{"compound": "Mo at the symmetric tilt GB in hcp Ru with boundary plane (11-23) and tilt axis [1-100]", "system": "substituting for Ru, 3.63 solute atoms per nm²", "method": "PBEsol + Landauer transport", "remark": "the same calculation in r2SCAN missed its lab check on pure metals' clean boundaries; may not be converged", "ΔRA relative to the clean boundary [fΩ m²]": 0.013, "RA product [fΩ m²]": 0.661, "mean electron reflectivity [%]": 53.4, "specific Landauer conductance (per unit area) [×10¹⁵ S/m²]": 0.8079}
{"compound": "Sn impurity at the bcc Mo Σ5 (310)[001] symmetric tilt GB", "system": "substituting for Mo, 3.19 solute atoms per nm²", "method": "r2SCAN + Landauer transport", "remark": "this method missed its lab check on pure metals' clean boundaries; may not be converged", "ΔRA relative to the clean boundary [fΩ m²]": 0.416, "RA product [fΩ m²]": 1.08, "mean electron reflectivity [%]": 57.1, "specific Landauer conductance (per unit area) [×10¹⁵ S/m²]": 0.5266}
{"compound": "bcc W Σ7(321)[-111] symmetric tilt GB with B solute", "system": "interstitial, 5.32 solute atoms per nm²", "method": "r2SCAN + Landauer transport", "remark": "this method missed its lab check on pure metals' clean boundaries; the solute changed the boundary's structure; may not be converged", "ΔRA relative to the clean boundary [fΩ m²]": 0.39, "RA product [fΩ m²]": 1.56, "mean electron reflectivity [%]": 56.5, "specific Landauer conductance (per unit area) [×10¹⁵ S/m²]": 0.3614}
{"compound": "Si at the Σ9 (221)[1-10] symmetric tilt grain boundary in fcc Rh", "system": "substituting for Rh, 2.31 solute atoms per nm²", "method": "LAK + Landauer transport", "remark": "the same calculation in r2SCAN missed its lab check on pure metals' clean boundaries; may not be converged", "ΔRA relative to the clean boundary [fΩ m²]": 0.072, "RA product [fΩ m²]": 0.469, "mean electron reflectivity [%]": 51.6, "specific Landauer conductance (per unit area) [×10¹⁵ S/m²]": 1.101}
{"compound": "substitutional S on Al sites at the Σ3 (111)[1-10] STGB in CsCl-structured RuAl", "system": "3.24 solute atoms per nm²", "method": "LAK + Landauer transport", "remark": "the same calculation in r2SCAN missed its lab check on pure metals' clean boundaries; the functionals differ widely on the added resistance; may not be converged", "ΔRA relative to the clean boundary [fΩ m²]": 0.21, "RA product [fΩ m²]": 1.73, "mean electron reflectivity [%]": 70.7, "specific Landauer conductance (per unit area) [×10¹⁵ S/m²]": 0.4074}
{"compound": "H solute at the 52.2° asymmetric (3 -4 0)/(2 -11 10) boundary, Σ75, in FCC Cu", "system": "lowest arrangement found, 8.34 solute atoms per nm²", "method": "LAK + Landauer transport", "remark": "the same calculation in r2SCAN missed its lab check on pure metals' clean boundaries; a lower structure may exist", "ΔRA relative to the clean boundary [fΩ m²]": 0.222, "RA product [fΩ m²]": 0.424, "mean electron reflectivity [%]": 33.1, "specific Landauer conductance (per unit area) [×10¹⁵ S/m²]": 0.7804}
{"compound": "C solute at the 52.2° asymmetric (3 -4 0)/(2 -11 10) boundary, Σ75, in FCC Ir", "system": "lowest arrangement found, 1.8 solute atoms per nm²", "method": "PBEsol + Landauer transport", "remark": "the same calculation in r2SCAN missed its lab check on pure metals' clean boundaries", "ΔRA relative to the clean boundary [fΩ m²]": 0.026, "RA product [fΩ m²]": 0.599, "mean reflection coefficient for electrons arriving from the (3 -4 0) grain [%]": 55.4, "mean reflection coefficient for electrons arriving from the (2 -11 10) grain [%]": 54.7, "specific Landauer conductance (per unit area) [×10¹⁵ S/m²]": 0.9192}
{"compound": "Cl substituting for Ni at the (011) twin boundary in MnP-type NiSi", "system": "1.51 solute atoms per nm²", "method": "r2SCAN + Landauer transport", "remark": "this method missed its lab check on pure metals' clean boundaries; may not be converged", "ΔRA relative to the clean boundary [fΩ m²]": 0.36, "RA product [fΩ m²]": 2.20, "mean electron reflectivity [%]": 55.3, "specific Landauer conductance (per unit area) [×10¹⁵ S/m²]": 0.2515}
{"compound": "substitutional S (on Ti) at the (011) twin interface in Strukturbericht C54 TiSi2", "system": "3.53 solute atoms per nm², with a the shortest axis and c the longest", "method": "PBEsol + Landauer transport", "remark": "the same calculation in r2SCAN missed its lab check on pure metals' clean boundaries; may not be converged", "ΔRA relative to the clean boundary [fΩ m²]": 1.14, "RA product [fΩ m²]": 1.92, "mean electron reflectivity [%]": 54.0, "specific Landauer conductance (per unit area) [×10¹⁵ S/m²]": 0.2811}
{"compound": "Ru-substituted Σ5 (310)[001] STGB (Ni site) of CsCl-type NiAl", "system": "1.29 solute atoms per nm²", "method": "r2SCAN + Landauer transport", "remark": "this method missed its lab check on pure metals' clean boundaries; may not be converged", "ΔRA relative to the clean boundary [fΩ m²]": 0.027, "RA product [fΩ m²]": 0.601, "mean electron reflectivity [%]": 37.6, "specific Landauer conductance (per unit area) [×10¹⁵ S/m²]": 0.6248}
{"compound": "Ti at the Σ11 (113)[1-10] symmetric tilt grain boundary in fcc Al", "system": "substituting for Al, 1.08 solute atoms per nm²", "method": "PBEsol + Landauer transport", "remark": "the same calculation in r2SCAN missed its lab check on pure metals' clean boundaries; may not be converged", "ΔRA relative to the clean boundary [fΩ m²]": 0.1, "RA product [fΩ m²]": 0.390, "mean electron reflectivity [%]": 37.2, "specific Landauer conductance (per unit area) [×10¹⁵ S/m²]": 0.9526}
{"compound": "Cu substituting for Al at the Σ3 (112)[1-10] symmetric tilt grain boundary in L12 Al3Sc", "system": "0.61 solute atoms per nm²", "method": "r2SCAN + Landauer transport", "remark": "this method missed its lab check on pure metals' clean boundaries; the solute hardly binds there; the solute's site lies off the boundary plane; may not be converged", "ΔRA relative to the clean boundary [fΩ m²]": 0.090, "RA product [fΩ m²]": 1.87, "mean electron reflectivity [%]": 51.2, "specific Landauer conductance (per unit area) [×10¹⁵ S/m²]": 0.2742}